Computed values

[DFT-r2SCAN] 4H-SiC in P63mc, interstitial Fe, 4H polytype, charge -2 (remark: such values missed their lab check; the frozen core may make Si's shifts 10 to 20% too large): initial-state Si 2p binding-energy shift from the perfect crystal (mean over 6 atoms 2.2 Å from the defect's centre) = -0.92 eV, initial-state Si 2p binding-energy shift from the perfect crystal (mean over 3 atoms 3.8 Å from the defect's centre) = -0.91 eV